DFT results

Task: estimate the GGA-PBE result for the trigonal intermetallic Ru₂Ni(112̄0) surface (P3̄m1) (d_slab = 6.6 Å).
Answer: density of electronic states g(E) within roughly 0.2 eV on either side of the Fermi level 1.421 states/eV per atom

Q: What does GGA-PBE give for the orthorhombic platinum nickel silicide PtNiSi₂(010) surface (Pmc2₁) (d_slab = 17.4 Å)?
A: The density of electronic states g(E) within roughly 0.2 eV on either side of the Fermi level is 0.427 states/eV per atom.

Task: estimate the GGA-PBE result for monoclinic Ge₂HfSi₂Ti (C2).
Answer: density of electronic states g(E) within roughly 0.2 eV on either side of the Fermi level 0.352 states/eV per atom

Q: What does GGA-PBEsol give for the Heusler MgNi₂Sn(110) surface (d_slab = 12.9 Å)?
A: The density of electronic states g(E) within roughly 0.2 eV on either side of the Fermi level is 0.505 states/eV per atom.

Task: estimate the GGA-PBEsol result for the tetragonal lanthanum ruthenium phosphide LaRu₂P₂(101) surface (I4/mmm) (d_slab = 3.8 Å).
Answer: density of electronic states g(E) within roughly 0.2 eV on either side of the Fermi level 1.181 states/eV per atom

Task: estimate the GGA-PBE result for the orthorhombic CN₄Ti₅(010) surface (Immm) (d_slab = 4.3 Å).
Answer: density of electronic states g(E) within roughly 0.2 eV on either side of the Fermi level 0.473 states/eV per atom

Q: What does WC give for cubic intermetallic PtIn₂ (Fm3̄m)?
A: The density of electronic states g(E) within roughly 0.2 eV on either side of the Fermi level is 0.395 states/eV per atom and the mean Fermi velocity ⟨vF⟩ is 10.99 10⁵ m/s.

Task: estimate the revPBE result for NaTl-type LiZn.
Answer: density of electronic states g(E) within roughly 0.2 eV on either side of the Fermi level 0.312 states/eV per atom and mean Fermi velocity ⟨vF⟩ 10.09 10⁵ m/s

Task: estimate the GGA-PBE result for cubic intermetallic AgCuNiSn (F4̄3m).
Answer: density of electronic states g(E) within roughly 0.2 eV on either side of the Fermi level 0.416 states/eV per atom and mean Fermi velocity ⟨vF⟩ 8.016 10⁵ m/s

Task: estimate the GGA-PBEsol result for the (10-10) surface of hcp Ni (P63/mmc) (4.2 Å film).
Answer: density of electronic states g(E) within roughly 0.2 eV on either side of the Fermi level 1.996 states/eV per atom, electron spin polarization in an energy window around EF -82.00 % and maximum local spin moment 0.778 μB

Task: estimate the GGA-PBEsol result for a (001) film of Mo (about 8 Å thick, with Nb for the outermost Mo).
Answer: density of electronic states g(E) within roughly 0.2 eV on either side of the Fermi level 1.105 states/eV per atom

Task: estimate the rev-vdW-DF2 result for the hexagonal C₂MoSi(112̄0) surface (P6₃mc) (d_slab = 6.2 Å).
Answer: density of electronic states g(E) within roughly 0.2 eV on either side of the Fermi level 0.418 states/eV per atom

Q: What does PW91 give for the rock-salt niobium(IV) carbide(001) surface (Fm3̄m) (d_slab = 17.9 Å)?
A: The density of electronic states g(E) within roughly 0.2 eV on either side of the Fermi level is 0.393 states/eV per atom.

Q: What does r2SCAN+D4 give for the rock-salt aluminum arsenide(001) surface (Fm3̄m) (d_slab = 13.1 Å) (remark: doubtful)?
A: The density of electronic states g(E) within roughly 0.2 eV on either side of the Fermi level is 0.342 states/eV per atom.

Q: What does PBE+D3(BJ) give for a sheet of Ta2WS6 (Cm) (1 layer)?
A: The density of electronic states g(E) within roughly 0.2 eV on either side of the Fermi level is 0.540 states/eV per atom.

Task: estimate the GGA-PBEsol result for the MnP-type nickel monosilicide(001) surface (Pnma) (d_slab = 11.3 Å).
Answer: density of electronic states g(E) within roughly 0.2 eV on either side of the Fermi level 0.402 states/eV per atom

Q: What does GGA-PBE give for the tetragonal intermetallic Ti₂GaAl(110) surface (P4/mmm) (d_slab = 4.0 Å)?
A: The density of electronic states g(E) within roughly 0.2 eV on either side of the Fermi level is 2.159 states/eV per atom.

Q: What does GGA-PBEsol give for FeB-type YNi (Pnma)?
A: The density of electronic states g(E) within roughly 0.2 eV on either side of the Fermi level is 0.741 states/eV per atom.

Task: estimate the rev-vdW-DF2 result for monoclinic HfS₂Se₂Ti (Pm) (remark: doubtful).
Answer: density of electronic states g(E) within roughly 0.2 eV on either side of the Fermi level 0.087 states/eV per atom

Q: What does GGA-PBE give for the rhombohedral intermetallic NiFe(112̄0) surface (R3̄m) (d_slab = 3.8 Å)?
A: The density of electronic states g(E) within roughly 0.2 eV on either side of the Fermi level is 1.111 states/eV per atom, the electron spin polarization in an energy window around EF is -73.46 % and the maximum local spin moment is 2.915 μB.

Q: What does GGA-PBEsol give for a thin (010)-oriented layer of intermetallic TaW (approximately 9 Å thick, {110} in cubic notation, with titanium replacing the outermost tantalum)?
A: The density of electronic states g(E) within roughly 0.2 eV on either side of the Fermi level is 1.284 states/eV per atom.

Task: estimate the WC result for the orthorhombic intermetallic WMo₂(001) surface (Fmmm) (d_slab = 13.3 Å).
Answer: density of electronic states g(E) within roughly 0.2 eV on either side of the Fermi level 0.769 states/eV per atom

Q: What does GGA-PBEsol give for the hcp cadmium metal(0001) surface (d_slab = 15.9 Å) (remark: doubtful)?
A: The density of electronic states g(E) within roughly 0.2 eV on either side of the Fermi level is 0.210 states/eV per atom.

Q: What does DFT-LDA give for an atomically thin sheet of monoclinic molybdenum rhenium selenide MoReSe₄ (Cm) (1-layer slab)?
A: The density of electronic states g(E) within roughly 0.2 eV on either side of the Fermi level is 0.426 states/eV per atom.